Formula  Case  Theory  Remark  Result
diffusion of the Al self-interstitial in bulk θ-CuAl2  -  rev-vdW-DF2  the same calculation in r2SCAN missed its lab check; the defect's lowest form includes an antisite, and might come apart  migration energy barrier 0.77 eV
beta-Ga2O3  substitutional Be impurity at the Ga site, lowest formation energy configuration for each q  DFT-HSE06  not checked against measurements  acceptor ionization energy (0/-1) 1.20 eV; pressure derivative of the (0/-1) level position above the valence-band maximum -5 meV/GPa; pressure coefficient of the (0/-1) transition level relative to the conduction band, as depth below the CBM 51 meV/GPa
reactant complex of the gas-phase reaction MoO2Br2 + Si(O)(OSiH3)2 → MoO2(OSiBr(OSiH3)2)Br  singlet; second reactant: a molecular model of a silanone, which is an Si=O; surface modeled: silica  ωB97M-V//ωB97X-D3(BJ)  not checked against measurements  enthalpy minus the summed enthalpies of the isolated reactants, all at 298 K -56.3 kJ/mol
BHF2(a) → BHF(a) + F(a) on the Mo(321) facet  -  optB88-vdW//rev-vdW-DF2  the same calculation in rev-vdW-DF2 missed its lab check  barrier height from the adsorbed reactant to the transition state 0.14 eV; transition-state energy relative to the gas-phase reactant -1.01 eV